polar orthorhombic (Pca21) HfO2 with In on 6.25% of the cation sites and compensating vacancies on 1.56% of the O sites, stress-free, one quasi-random Hf30In2O63 cell, single domain, axis 1 the long one and 3 along the polarization as counted from fluorite by DFT (r2SCAN) (remark: not checked against measurements) -> piezoelectric strain coefficient d33 -1.3 pm/V, piezoelectric strain coefficient d31 -3.4 pm/V, piezoelectric strain coefficient d32 -1.4 pm/V, piezoelectric strain coefficient d15 -2.3 pm/V, piezoelectric strain coefficient d24 6.6 pm/V, d33,f of a substrate-clamped film along the c axis -2.67 pm/V
polar orthorhombic (Pca21) Hf0.5Zr0.5O2 with Ca on 3.12% of the cation sites and compensating vacancies on 1.56% of the O sites, stress-free, one quasi-random Zr16Hf15CaO63 cell, single domain, axis 1 the long one and 3 along the polarization as counted from fluorite by DFT-PBEsol (remark: not checked against measurements) -> piezoelectric strain coefficient d33 -2.0 pm/V, piezoelectric strain coefficient d31 -1.7 pm/V, piezoelectric strain coefficient d32 -2.8 pm/V, piezoelectric strain coefficient d15 -2.4 pm/V, piezoelectric strain coefficient d24 8.4 pm/V, d33,f of a substrate-clamped film along the c axis -3.47 pm/V
wurtzite AlN with 25% Er on the cation sublattice, stress-free, one quasi-random Al36Er12N48 cell, single domain by hybrid DFT (HSE06) (remark: the same calculation in r2SCAN+rVV10 missed its lab check) -> piezoelectric strain coefficient d33 12.1 pm/V, piezoelectric strain coefficient d31 -5.1 pm/V, piezoelectric strain coefficient d15 -4.0 pm/V, d33,f of a substrate-clamped film along the c axis 7.37 pm/V
wurtzite Al₀.₇₅Sc₀.₂₅N with hafnium substituted on 6.25% of cation sites and a compensating cation-vacancy concentration of 2.08% of cation sites, stress-free, one quasi-random Al32Sc12Hf3N48 cell, single domain by DFT-PBEsol (remark: the same calculation in r2SCAN+rVV10 missed its lab check) -> piezoelectric strain coefficient d33 28.0 pm/V, piezoelectric strain coefficient d31 -9.7 pm/V, piezoelectric strain coefficient d15 -2.2 pm/V, d33,f of a substrate-clamped film along the c axis 15.23 pm/V
Mn-doped polar orthorhombic ZrO₂ (Pca2₁) with Mn on 3.12% of cation sites and charge-compensating vacancies on 1.56% of O sites, stress-free, one quasi-random Zr31MnO63 cell, single domain, axis 1 the long one and 3 along the polarization as counted from fluorite by DFT-PBEsol (remark: not checked against measurements) -> piezoelectric strain coefficient d33 -2.1 pm/V, piezoelectric strain coefficient d31 -2.2 pm/V, piezoelectric strain coefficient d32 -3.3 pm/V, piezoelectric strain coefficient d15 -3.0 pm/V, piezoelectric strain coefficient d24 9.9 pm/V, d33,f of a substrate-clamped film along the c axis -3.95 pm/V
polar o-phase ZrO₂ (Pca2_1) doped with Al on 6.25% of cation sites, with 1.56% of the O sites vacant for charge compensation and a further 3.12% vacant uncompensated, stress-free, one quasi-random Zr30Al2O61 cell, single domain, axis 1 the long one and 3 along the polarization as counted from fluorite by hybrid DFT (HSE06) (remark: not checked against measurements) -> piezoelectric strain coefficient d33 -1.4 pm/V, piezoelectric strain coefficient d31 -1.5 pm/V, piezoelectric strain coefficient d32 -1.9 pm/V, piezoelectric strain coefficient d15 -2.0 pm/V, piezoelectric strain coefficient d24 13.5 pm/V, d33,f of a substrate-clamped film along the c axis -2.48 pm/V
wurtzite AlN, stress-free, single domain by hybrid DFT (HSE06) -> piezoelectric strain coefficient d33 5.3 pm/V, piezoelectric strain coefficient d31 -2.2 pm/V, piezoelectric strain coefficient d15 -2.6 pm/V, d33,f of a substrate-clamped film along the c axis 4.02 pm/V
Zn-Hf co-doped wurtzite AlN with 16.7% Zn and 16.7% Hf on the cation sites, stress-free, one quasi-random Al32Zn8Hf8N48 cell, single domain by DFT-PBEsol (remark: the same calculation in r2SCAN+rVV10 missed its lab check) -> piezoelectric strain coefficient d33 14.8 pm/V, piezoelectric strain coefficient d31 -5.6 pm/V, piezoelectric strain coefficient d15 -3.7 pm/V, d33,f of a substrate-clamped film along the c axis 9.11 pm/V
wurtzite AlN with 50% In on the cation sublattice, stress-free, one quasi-random Al24In24N48 cell, single domain by DFT-PBEsol (remark: the same calculation in r2SCAN+rVV10 missed its lab check) -> piezoelectric strain coefficient d33 6.6 pm/V, piezoelectric strain coefficient d31 -3.1 pm/V, piezoelectric strain coefficient d15 -5.6 pm/V, d33,f of a substrate-clamped film along the c axis 4.48 pm/V
Y/Ta co-substituted Pca2₁ Hf₀.₅Zr₀.₅O₂ (Y on 6.25% of cation sites, Ta on 6.25% of cation sites), stress-free, one quasi-random Hf14Zr14Y2Ta2O64 cell, single domain, axis 1 the long one and 3 along the polarization as counted from fluorite by DFT-PBEsol (remark: not checked against measurements) -> piezoelectric strain coefficient d33 -2.4 pm/V, piezoelectric strain coefficient d31 -2.7 pm/V, piezoelectric strain coefficient d32 -2.2 pm/V, piezoelectric strain coefficient d15 -2.8 pm/V, piezoelectric strain coefficient d24 8.9 pm/V, d33,f of a substrate-clamped film along the c axis -3.99 pm/V
wurtzite Zn0.67Mg0.33O with uncompensated vacancies on 6.25% of the O sites, stress-free, one quasi-random Zn32Mg16O45 cell, single domain by DFT-PBEsol (remark: the same calculation in r2SCAN+rVV10 missed its lab check) -> piezoelectric strain coefficient d33 14.4 pm/V, piezoelectric strain coefficient d31 -6.3 pm/V, piezoelectric strain coefficient d15 -8.5 pm/V, d33,f of a substrate-clamped film along the c axis 7.74 pm/V
wurtzite Al₀.₆₇Sc₀.₃₃N with 25% Ga on the cation sublattice, stress-free, one quasi-random Al20Sc16Ga12N48 cell, single domain by DFT-PBEsol (remark: the same calculation in r2SCAN+rVV10 missed its lab check) -> piezoelectric strain coefficient d33 20.9 pm/V, piezoelectric strain coefficient d31 -7.8 pm/V, piezoelectric strain coefficient d15 -3.1 pm/V, d33,f of a substrate-clamped film along the c axis 11.16 pm/V
polar o-phase HfO₂ (Pca2_1) doped with Y on 6.25% of cation sites, with 1.56% of the O sites vacant for charge compensation and a further 1.56% vacant uncompensated, stress-free, one quasi-random Hf30Y2O62 cell, single domain, axis 1 the long one and 3 along the polarization as counted from fluorite by hybrid DFT (HSE06) (remark: not checked against measurements) -> piezoelectric strain coefficient d33 -1.9 pm/V, piezoelectric strain coefficient d31 -3.0 pm/V, piezoelectric strain coefficient d32 -1.5 pm/V, piezoelectric strain coefficient d15 -3.0 pm/V, piezoelectric strain coefficient d24 6.1 pm/V, d33,f of a substrate-clamped film along the c axis -3.16 pm/V
wurtzite Al₀.₆₇Sc₀.₃₃N with 12.5% Gd on the cation sublattice, stress-free, one quasi-random Al26Sc16Gd6N48 cell, single domain by hybrid DFT (HSE06) (remark: the same calculation in r2SCAN+rVV10 missed its lab check) -> piezoelectric strain coefficient d33 28.0 pm/V, piezoelectric strain coefficient d31 -10.7 pm/V, piezoelectric strain coefficient d15 -2.7 pm/V, d33,f of a substrate-clamped film along the c axis 13.72 pm/V
Co-doped polar orthorhombic Hf₀.₅Zr₀.₅O₂ (Pca2₁) with Co on 9.38% of cation sites and charge-compensating vacancies on 4.69% of O sites, stress-free, one quasi-random Zr15Hf14Co3O61 cell, single domain, axis 1 the long one and 3 along the polarization as counted from fluorite by hybrid DFT (HSE06) (remark: not checked against measurements) -> piezoelectric strain coefficient d33 -1.2 pm/V, piezoelectric strain coefficient d31 2.4 pm/V, piezoelectric strain coefficient d32 -2.7 pm/V, piezoelectric strain coefficient d15 4.5 pm/V, piezoelectric strain coefficient d24 15.1 pm/V, d33,f of a substrate-clamped film along the c axis -1.51 pm/V
Lu-doped polar orthorhombic ZrO₂ (Pca2₁) with Lu on 12.5% of cation sites and charge-compensating vacancies on 3.12% of O sites, stress-free, one quasi-random Zr28Lu4O62 cell, single domain, axis 1 the long one and 3 along the polarization as counted from fluorite by DFT (r2SCAN) (remark: not checked against measurements; uncertain, as one strain is very soft; functionals disagree widely) -> piezoelectric strain coefficient d33 0.2 pm/V
ZrO₂:Y (Pca2₁, Y on 12.5% of cation sites, 3.12% of O sites vacant for charge balance), dopants filling adjacent (010) cation planes in turn, stress-free, Zr28Y4O62 cell, single domain, axis 1 the long one and 3 along the polarization as counted from fluorite by hybrid DFT (HSE06) (remark: not checked against measurements; the polar phase is strongly distorted; functionals disagree widely) -> piezoelectric strain coefficient d33 0.3 pm/V, d33,f of a substrate-clamped film along the c axis -0.80 pm/V
Ba/Mo co-substituted Pca2₁ HfO₂ (Ba on 6.25% of cation sites, Mo on 6.25% of cation sites), stress-free, one quasi-random Hf28Ba2Mo2O64 cell, single domain, axis 1 the long one and 3 along the polarization as counted from fluorite by DFT-PBEsol (remark: not checked against measurements; uncertain, as one strain is very soft) -> piezoelectric strain coefficient d33 -3.4 pm/V, piezoelectric strain coefficient d31 -10.9 pm/V, piezoelectric strain coefficient d32 -0.4 pm/V, piezoelectric strain coefficient d15 -4.0 pm/V, piezoelectric strain coefficient d24 9.6 pm/V
polar orthorhombic (Pca21) ZrO2 with Ti on 12.5% of the cation sites, stress-free, one quasi-random Zr28Ti4O64 cell, single domain, axis 1 the long one and 3 along the polarization as counted from fluorite by DFT (r2SCAN) (remark: not checked against measurements; uncertain, as one strain is very soft) -> piezoelectric strain coefficient d33 -4.1 pm/V, piezoelectric strain coefficient d31 -22.1 pm/V, piezoelectric strain coefficient d32 -4.2 pm/V, piezoelectric strain coefficient d15 -11.4 pm/V, piezoelectric strain coefficient d24 9.9 pm/V
wurtzite Zn₀.₆₇Mg₀.₃₃O with zirconium substituted on 2.08% of cation sites and a compensating cation-vacancy concentration of 2.08% of cation sites, stress-free, one quasi-random Zn30Mg16ZrO48 cell, single domain by r2SCAN+rVV10 (remark: this method missed its lab check) -> piezoelectric strain coefficient d33 36.6 pm/V, piezoelectric strain coefficient d31 -14.0 pm/V, piezoelectric strain coefficient d15 -9.6 pm/V, d33,f of a substrate-clamped film along the c axis 14.55 pm/V
Li-Ta co-doped wurtzite GaN with 8.33% Li and 8.33% Ta on the cation sites, stress-free, one quasi-random Ga40Li4Ta4N48 cell, single domain by hybrid DFT (HSE06) (remark: the same calculation in r2SCAN+rVV10 missed its lab check) -> piezoelectric strain coefficient d33 3.8 pm/V, piezoelectric strain coefficient d31 -1.7 pm/V, piezoelectric strain coefficient d15 -2.4 pm/V, d33,f of a substrate-clamped film along the c axis 2.70 pm/V
Ga-doped polar orthorhombic Hf₀.₅Zr₀.₅O₂ (Pca2₁) with Ga on 18.8% of cation sites and charge-compensating vacancies on 4.69% of O sites, stress-free, one quasi-random Hf13Zr13Ga6O61 cell, single domain, axis 1 the long one and 3 along the polarization as counted from fluorite by DFT-PBEsol (remark: not checked against measurements) -> piezoelectric strain coefficient d33 -4.2 pm/V, piezoelectric strain coefficient d31 -0.5 pm/V, piezoelectric strain coefficient d32 -1.9 pm/V, piezoelectric strain coefficient d15 0.0 pm/V, piezoelectric strain coefficient d24 7.8 pm/V, d33,f of a substrate-clamped film along the c axis -4.95 pm/V
In-Y co-doped wurtzite AlN with 8.33% In and 8.33% Y on the cation sites, stress-free, one quasi-random Al40In4Y4N48 cell, single domain by DFT (r2SCAN) (remark: the same calculation in r2SCAN+rVV10 missed its lab check) -> piezoelectric strain coefficient d33 6.5 pm/V, piezoelectric strain coefficient d31 -2.8 pm/V, piezoelectric strain coefficient d15 -3.6 pm/V, d33,f of a substrate-clamped film along the c axis 4.63 pm/V
Pca21-phase Hf₀.₅Zr₀.₅O₂ doped with 3.12% Al and 3.12% Sc (cation-site basis) and containing 1.56% compensating O vacancies (O-site basis), stress-free, one quasi-random Hf15Zr15AlScO63 cell, single domain, axis 1 the long one and 3 along the polarization as counted from fluorite by DFT (LDA) (remark: not checked against measurements) -> piezoelectric strain coefficient d33 -2.7 pm/V, piezoelectric strain coefficient d31 -1.5 pm/V, piezoelectric strain coefficient d32 -2.4 pm/V, piezoelectric strain coefficient d15 -1.5 pm/V, piezoelectric strain coefficient d24 9.6 pm/V, d33,f of a substrate-clamped film along the c axis -4.01 pm/V